Simulation summary

When CdSb2O4 (P42/mbc) (temperature: 900, carriers: holes, doping: 19) is calculated with r²SCAN, the AMSET peak σS² along the most favorable axis divided by σS² along the least favorable axis at equal p-type doping and 900 K is 1.8, the maximum p-type thermoelectric figure of merit at 900 K (assumed κ<sub>L</sub>) is 0.17, the DP constant for holes is 0.8 eV, the electronic contribution to the dielectric constant as entered in AMSET is 4.1, the ε<sub>static</sub> as supplied to AMSET is 9.8 and the effective POP energy is 34 meV.